{"compound": "2H-WSe2", "system": "substitutional Mo on the W site adjacent to substitutional Cl on the Se site, 2H polytype, at the measured lattice, charge +1, Cs symmetry, local vibrational mode: the only one", "method": "r²SCAN", "wave number within the harmonic approximation [cm-1]": 333, "ν̃_harm (³⁵Cl → ³⁷Cl at the defect's Cl) [cm-1]": 332}
{"compound": "HCOOH* dissociation to CHOH* + O* on CH2CHCH2/Mo(110) with 2.7 CH2CHCH2 species/nm²", "system": "periodic surface cell of 1.12 square nanometres", "method": "harmonic transition-state theory on optB88-vdW//rev-vdW-DF2", "remark": "the same calculation in rev-vdW-DF2 missed its lab check on clean surfaces' barriers; an adsorbed state may be short-lived", "log₁₀(k_−1/s⁻¹), reverse step, per site with θ = 1 for each reacting adsorbate, T = 300 °C": -1.5}
{"compound": "copper (110) (clean starting surface, added bromine coverage 11.2 nm⁻²)", "system": "recoil ejection of Br from the surface, outermost Br atom with 2 Br-Cu bonds to the surface, recoil along the outward surface normal, 0.72 nm² cell, 0 K", "method": "RPBE on r2SCAN geometries", "remark": "the same calculation in r2SCAN missed its lab check on differences between elements' cohesive energies", "single-point removal energy of neutral Br with no geometry optimization [eV]": 3.10}
{"compound": "Os", "space_group": "P63/mmc, hexagonal", "system": "chromium on an osmium site at an I2-type (0001) stacking fault", "method": "r²SCAN", "remark": "not checked against measurements; the guest's magnetic state differs between sites", "segregation energy at the site closest to the fault plane (negative = bound) [eV]": -0.105}
{"compound": "fluorinated bixbyite In2O3(111), with 3.4 bridging F per nm²", "system": "Cl atom (bonded to 2 In of the surface) of reacted SiMe3Cl (split into C3H9FSi (with F from the slab, with no bond to the surface) and Cl (on In)), coverage 0.56 per nm²", "method": "HSE06 ΔSCF on r2SCAN+rVV10 geometries", "remark": "its lab check passed, but had no case like this; other products may be lower", "EB(Cl 2p3/2) (adsorbate-free surface E_vac = 0, calibrated to one experimental line) [eV]": 204.07}
{"compound": "Ru(0001) (clean surface)", "system": "C atom (in CH3; bonded to 3 H, and to 3 Ru of the surface) of reacted Pt(MeCp)Me3 (split into C2H6Pt (on Ru), C6H7 (on Ru) and CH3 (on Ru)), at a coverage of 0.99/nm²", "method": "RPBE ΔSCF on r2SCAN+rVV10 geometries", "remark": "not checked against measurements; other products may be lower", "C 1s BE shift (adsorbate-free surface WF added, ref. C bonded to 3 H and Pt in MeCpPtMe3 gas) [eV]": -0.13}
{"compound": "amorphous gallium-zinc oxide (1:1 Ga:Zn)", "system": "Zn atom (bonded to 4 O; 3.74 Å from the defect) at an O vacancy holding two H (charge +2; as one H on metal and a hydroxyl; the missing O was bonded to 2 Ga and 1 Zn; nearest metals Zn at 1.7 Å, Ga at 1.8 Å, Ga at 3.0 Å, Ga at 3.1 Å and Ga at 3.6 Å)", "method": "r²SCAN", "remark": "such values missed their lab check; a learned potential made the glass; includes a lasting rearrangement of the glass", "zinc-67 quadrupolar coupling C_Q [MHz]": 28.5, "quadrupole asymmetry parameter η": 0.43}
{"compound": "near-interface V_C at the polar faces of 4H-SiC under nitrided SiO2", "system": "3.2 Å into the 4H-SiC from interface 2, the C face, (000-1), of 4H-SiC against nitrided SiO2, at a site bonded to 4 Si", "method": "TASK", "remark": "one site in one model; includes a wider rearrangement of the stack; the carrier is trapped on other atoms nearby; involves a charge that breaks a bond of the interface's own; not converged with the cell's size; the same calculation in HSE06 missed its lab check", "defect level (+2/+1) above EV of 4H-SiC [eV]": 0.42}
{"compound": "wurtzite ZnO", "space_group": "P63mc", "system": "Os on Zn's site, charge +1, spin 3/2, about Cs symmetry, nucleus: Os with 5 O at 1.96 to 2.25 Å, part of the defect and with the most spin", "method": "DD-PBE0 on HSE06 geometries", "remark": "transition-metal guests' couplings missed their lab check; the ground state is unsure; the orbital term is left out, and may be large; the isotropic part lacks core polarization", "¹⁸⁹Os hyperfine anisotropy (A∥ − A_iso)/2 [MHz]": 32.1}
{"compound": "amorphous gallium-zinc oxide (1:5 Ga:Zn)", "system": "O atom (bonded to 1 Ga and 2 Zn; 2.98 Å from the defect) (the lower in shift of 2 such) at interstitial H (charge -1; as H on metal; nearest metals Zn at 1.7 Å, Zn at 1.8 Å, Zn at 2.8 Å, Zn at 3.3 Å and Zn at 3.4 Å)", "method": "r²SCAN", "remark": "not checked against measurements; a learned potential made the glass; usually not the lowest form at this charge; without the cell's charged background, about 0.2 eV higher per unit of positive charge; with the core hole its sign may differ", "initial-state oxygen 1s core-electron binding energy minus its mean value in the film without defects [eV]": -0.33, "defect-induced initial-state shift in the O 1s binding energy of the same atom [eV]": -0.03}
{"compound": "ZrC", "space_group": "Fm-3m", "system": "in tension along [110], other stresses relaxed", "method": "RPBE", "remark": "not checked against measurements; in r2SCAN an instability sets in before the peak", "engineering strain at the peak of the tensile stress–strain curve [%]": 30}
{"compound": "a-In–Ga–Zn–O with cation ratio In:Ga:Zn = 1:2:1", "system": "In atom (bonded to 5 O and 1 H; to 6 O without the defect; 1.86 Å from the defect) at an O vacancy holding two H (charge 0; as two H on metals; the missing O was bonded to 2 In, 1 Ga and 1 Zn; nearest metals Zn at 2.1 Å, In at 2.2 Å, Ga at 2.3 Å, In at 2.4 Å and In at 3.3 Å)", "method": "r²SCAN", "remark": "not checked against measurements; a learned potential made the glass; with the core hole its sign may differ", "initial-state indium 1s core-electron binding energy minus its mean value in the film without defects [eV]": 0.09, "defect-induced initial-state shift in the In 1s binding energy of the same atom [eV]": 0.41}